Computed values

PSG with a 1:8 P:Si atomic ratio (modeled as Si32P4O74), reaction Si-O + HCl → Si-Cl + H-O of one molecule with one Si-O bond, reactant geometry with the molecule by one typical bond, r(Si–O) = 1.62 Å, θ(Si–O–Si) = 141°, CN(attacked Si) = 4 O, CN(leaving O) = 2 Si by r2SCAN+rVV10 (remark: the glass is a bond-switching model) → Bader charge of the attacked Si 3.27 e, Bader charge of the leaving O -1.63 e, Bader charge of the molecule's Cl -0.49 e, Bader charge of the transferred H 0.45 e
amorphous hydrogenated silicon carbonitride (a-SiCN:H) containing 39 at.% hydrogen (Si36N22C28H54 model), reaction Si-H + HCl → Si-Cl + H2 of one molecule with one Si-H bond, at one 1.49 Å bond picked as typical, with the attacked Si bonded to 1 H, 2 N and 1 C, and the leaving H to 1 Si, at the transition state by r2SCAN+rVV10 (remark: the glass is a bond-switching model) → Bader charge of the attacked Si 2.84 e, Bader charge of the leaving H -0.18 e, Bader charge of the molecule's Cl -0.71 e, Bader charge of the transferred H 0.12 e
amorphous Al2SiO5, reaction Si-O + H2O → Si-OH + H-O of one molecule with one Si-O bond, at one 1.61 Å bond picked for a low product, with the attacked Si bonded to 4 O, and the leaving O to 1 Si and 1 Al at an angle of 113° to the bond, at the transition state by r2SCAN+rVV10 (remark: a learned potential made the glass; other bonds change too; the highest of 2 saddles; a higher saddle may lie on the way) → Bader charge of the attacked Si 3.22 e, Bader charge of the leaving O -1.54 e, Bader charge of the molecule's O -1.37 e, Bader charge of the transferred H 0.64 e
amorphous CaMgSi2O6, reaction Si-O + H2O → Si-OH + H-O of one molecule with one Si-O bond, at one 1.62 Å bond picked as typical, with the attacked Si bonded to 4 O, and the leaving O to 1 Si and 2 Ca at angles of 94° and 108° to the bond, at the transition state by r2SCAN+rVV10 (remark: a learned potential made the glass; other bonds change too; the highest of 2 saddles; a higher saddle may lie on the way) → Bader charge of the attacked Si 3.20 e, Bader charge of the leaving O -1.52 e, Bader charge of the molecule's O -1.32 e, Bader charge of the transferred H 0.64 e
amorphous Hf2Si2O5N2, reaction Si-N + H2O → Si-OH + H-N of one molecule with one Si-N bond, at one 1.7 Å bond picked as typical, with the attacked Si bonded to 2 O and 2 N, and the leaving N to 3 Si at angles of 122° and 123° to the bond, before the molecule comes by r2SCAN+rVV10 (remark: a learned potential made the glass) → Bader charge of the attacked Si 3.18 e, Bader charge of the leaving N -2.33 e
glassy SiO2 of low density, reaction Si-O + H2O → Si-OH + H-O of one molecule with one Si-O bond, at one 1.63 Å bond picked for a low transition state and for a low product, with the attacked Si bonded to 4 O, and the leaving O to 2 Si at an angle of 160° to the bond, with the molecule beside it, before it reacts by r2SCAN+rVV10 (remark: the glass is a bond-switching model) → Bader charge of the attacked Si 3.26 e, Bader charge of the leaving O -1.63 e, Bader charge of the molecule's O -1.29 e, Bader charge of the transferred H 0.65 e
fluorosilicate glass (SiOF) with 7% F (modelled as Si36F8O68), reaction Si-O + H2O → Si-OH + H-O of one molecule with one Si-O bond, at one 1.62 Å bond picked as typical, with the attacked Si bonded to 4 O, and the leaving O to 2 Si at an angle of 135° to the bond, before the molecule comes by r2SCAN+rVV10 (remark: the glass is a bond-switching model) → Bader charge of the attacked Si 3.26 e, Bader charge of the leaving O -1.63 e
SiO2 glass with six Si atoms per OH group (represented by Si36O75H6), reaction Si-O + H2 → Si-H + H-O of one molecule with one Si-O bond, at one 1.63 Å bond picked for a low product, with the attacked Si bonded to 4 O, and the leaving O to 2 Si at an angle of 125° to the bond, with the molecule beside it, before it reacts by r2SCAN+rVV10 (remark: the glass is a bond-switching model) → Bader charge of the attacked Si 3.26 e, Bader charge of the leaving O -1.64 e, Bader charge of the molecule's attacking H 0.05 e, Bader charge of the transferred H -0.05 e
amorphous Si3N4, reaction Si-N + H2S → Si-SH + H-N of one molecule with one Si-N bond, at one 1.81 Å bond picked as typical, with the attacked Si bonded to 4 N, and the leaving N to 3 Si at angles of 114° and 125° to the bond, in the product by r2SCAN+rVV10 (remark: a learned potential made the glass; other bonds change too) → Bader charge of the attacked Si 2.92 e, Bader charge of the leaving N -1.99 e, Bader charge of the molecule's S -0.94 e, Bader charge of the transferred H 0.45 e
B-doped silica glass with B/Si = 4/15 (simulated as Si30B8O72), reaction Si-O + HF → Si-F + H-O of one molecule with one Si-O bond, product state for one 1.63 Å Si–O bond chosen for a low-energy transition state, attacked Si bonded to 4 O, leaving O bonded to 2 Si with a bond angle of 133° by r2SCAN+rVV10 (remark: the glass is a bond-switching model) → Bader charge of the attacked Si 3.27 e, Bader charge of the leaving O -1.50 e, Bader charge of the molecule's F -0.86 e, Bader charge of the transferred H 0.70 e
a-HfSiO4, reaction Si-O + H2 → Si-H + H-O of one molecule with one Si-O bond, at one 1.6 Å bond picked for a low product, with the attacked Si bonded to 4 O, and the leaving O to 2 Si at an angle of 130° to the bond, with the molecule beside it, before it reacts by r2SCAN+rVV10 (remark: a learned potential made the glass) → Bader charge of the attacked Si 3.25 e, Bader charge of the leaving O -1.63 e, Bader charge of the molecule's attacking H 0.00 e, Bader charge of the transferred H 0.01 e
porous organosilicate glass (SiCOH) with a CH3:Si ratio of 2:3 (Si27C18O45H54 model), reaction Si-CH3 + H2 → Si-H + CH4 of one molecule with one Si-CH3 bond, pre-reaction complex at one 1.84 Å Si–C bond chosen for a low-energy transition state, attacked Si bonded to 3 O and 1 C, leaving C bonded to 3 H and 1 Si at 110°, 111° and 111° to that bond by r2SCAN+rVV10 (remark: the glass is a bond-switching model) → Bader charge of the attacked Si 3.15 e, Bader charge of the leaving C -0.76 e, Bader charge of the molecule's attacking H 0.00 e, Bader charge of the transferred H 0.00 e
a-Si4O5N2, reaction Si-N + HF → Si-F + H-N of one molecule with one Si-N bond, at one 1.73 Å bond picked as typical, with the attacked Si bonded to 2 O and 2 N, and the leaving N to 3 Si at angles of 107° and 129° to the bond, with the molecule beside it, before it reacts by r2SCAN+rVV10 (remark: a learned potential made the glass) → Bader charge of the attacked Si 3.18 e, Bader charge of the leaving N -2.31 e, Bader charge of the molecule's F -0.78 e, Bader charge of the transferred H 0.74 e
amorphous SiN:H network in which H makes up 20% of the atoms (Si44N62H26 cell), reaction Si-H + HF → Si-F + H2 of one molecule with one Si-H bond, at one 1.47 Å bond picked as typical, with the attacked Si bonded to H at 1.47, N at 1.74, N at 1.75 and N at 1.77 Å, and the leaving H to 1 Si, in the product by r2SCAN+rVV10 (remark: the glass is a bond-switching model) → Bader charge of the attacked Si 3.15 e, Bader charge of the molecule's F -0.87 e
amorphous SiBCN with 8% H (modelled as Si28B24N54C8H10), reaction Si-C + H2 → Si-H + H-C of one molecule with one Si-C bond, at one 1.96 Å bond picked as typical, with the attacked Si bonded to 3 N and 1 C, and the leaving C to 1 B and 3 Si at angles of 80°, 108° and 134° to the bond, with the molecule beside it, before it reacts by r2SCAN+rVV10 (remark: the glass is a bond-switching model) → Bader charge of the attacked Si 3.00 e, Bader charge of the leaving C -2.65 e, Bader charge of the molecule's attacking H -0.09 e, Bader charge of the transferred H -0.06 e
a-Si2N2O, reaction Si-O + HF → Si-F + H-O of one molecule with one Si-O bond, at one 1.63 Å bond picked for a low transition state, with the attacked Si bonded to 3 O and 1 N, and the leaving O to 2 Si at an angle of 120° to the bond, before the molecule comes by r2SCAN+rVV10 (remark: a learned potential made the glass) → Bader charge of the attacked Si 3.19 e, Bader charge of the leaving O -1.62 e